## Hägg carbide (Fe5C2), (100) slab, terminated by Fe over Fe and C and, on the other side, terminated by Fe over C
DFT-r2SCAN results
average surface energy of the two slab faces: 2.11 J/m2
mean direction-averaged surface stress (tensile positive): 1.2 N/m

## tetragonal In3MgSr(001) surface (space group I-4m2, no. 119), terminated by a half layer of Sr over In
DFT-r2SCAN results
average surface energy of the two slab faces: 0.80 J/m2
mean direction-averaged surface stress (tensile positive): 0.9 N/m

## tetragonal Bi2Sr3BaO(107) surface (space group I4mm, no. 107), terminated by a half layer of Sr over Bi
r2SCAN+rVV10 results
average surface energy of the two slab faces: 0.79 J/m2
mean direction-averaged surface stress (tensile positive): 0.1 N/m

## tetragonal Ga8CoTb2(001) surface (space group P4/mmm, no. 123), terminated by TbGa over 2 Ga and, on the other side, terminated by 2 Ga over TbGa
DFT-r2SCAN results
average surface energy of the two slab faces: 1.03 J/m2
mean direction-averaged surface stress (tensile positive): 2.0 N/m

## hexagonal Al3PdNiCoZr3(11-21) surface (space group P-6, no. 174), terminated by CoPd over Zr and, on the other side, terminated by NiAl over Zr
DFT-r2SCAN results
average surface energy of the two slab faces: 1.90 J/m2
mean direction-averaged surface stress (tensile positive): 1.7 N/m

## thiospinel CuTi2S4 (space group Fd-3m), (100) surface, ending in Cu over Ti2S4 and, on the other side, ending in Ti2S4 over Cu
DFT-r2SCAN results
average surface energy of the two slab faces: 0.56 J/m2
mean direction-averaged surface stress (tensile positive): 0.1 N/m

## tetragonal Al8Mn4Er(110) surface (space group I4/mmm, no. 139), terminated by 2 Mn over 2 Al and, on the other side, terminated by 2 Al over 2 Al and ErMn2
DFT-r2SCAN results
average surface energy of the two slab faces: 1.78 J/m2
mean direction-averaged surface stress (tensile positive): 0.8 N/m

## monoclinic V4SrO8(20-1) surface (space group C2/m, no. 12), terminated by 2 O over V and, on the other side, terminated by O over O and 2 V
DFT-r2SCAN results
average surface energy of the two slab faces: 0.85 J/m2
mean direction-averaged surface stress (tensile positive): 0.5 N/m

## orthorhombic CuY2Ge6(100) surface (space group Amm2, no. 38), terminated by CuGe4 over Y2Ge2 and, on the other side, terminated by Y2Ge2 over CuGe4
DFT-r2SCAN results
average surface energy of the two slab faces: 1.15 J/m2
mean direction-averaged surface stress (tensile positive): 0.8 N/m

## L12 ZrAl3 (space group Pm-3m), (110) surface, ending in ZrAl over 2 Al and, on the other side, ending in 2 Al over ZrAl
DFT-r2SCAN results
average surface energy of the two slab faces: 1.58 J/m2
mean direction-averaged surface stress (tensile positive): 1.8 N/m

## Mg14CdZnO16 (space group Pmmm), (001) surface, ending in Mg4O4 over Mg4O4 and Mg4O4 and, on the other side, ending in Mg2CdZnO4 over Mg4O4
DFT-r2SCAN results
average surface energy of the two slab faces: 0.89 J/m2
unoccupied surface-state depth (Ec − Ess): 1.39 eV
mean direction-averaged surface stress (tensile positive): 3.7 N/m

## orthorhombic Co2Mn(010) surface (space group Cmcm, no. 63), terminated by Co over Co and, on the other side, terminated by Co over Mn
DFT-r2SCAN results
average surface energy of the two slab faces: 2.48 J/m2
mean direction-averaged surface stress (tensile positive): 0.9 N/m

## cubic Cr4GaS8(311) surface (space group F-43m, no. 216), terminated by Cr over 2 S (out of 3 S) and Cr and, on the other side, terminated by S (out of 3 S) over S, Ga and 2 Cr
DFT-r2SCAN results
average surface energy of the two slab faces: 0.56 J/m2
mean direction-averaged surface stress (tensile positive): 0.5 N/m

## orthorhombic Pd7Se4(010) surface (space group P2_12_12, no. 18), terminated by Pd over PdSe2 and, on the other side, terminated by Pd over PdSe
DFT-r2SCAN results
average surface energy of the two slab faces: 0.93 J/m2
mean direction-averaged surface stress (tensile positive): 1.3 N/m

## Sr3ZnPtO6 (space group R-3c), (10-11) surface, ending in O over SrZn and, on the other side, ending in Sr over O
DFT-r2SCAN results
average surface energy of the two slab faces: 1.29 J/m2
offset of occupied surface levels above the VB edge: 0.40 eV
unoccupied surface-state depth (Ec − Ess): 1.75 eV
mean direction-averaged surface stress (tensile positive): 0.6 N/m

## cubic MoTi3N4(210) surface (space group Pm-3m, no. 221), terminated by TiMoN2 over Ti2N2 and, on the other side, terminated by Ti2N2 over TiMoN2
DFT-r2SCAN results
average surface energy of the two slab faces: 1.98 J/m2
mean direction-averaged surface stress (tensile positive): 1.8 N/m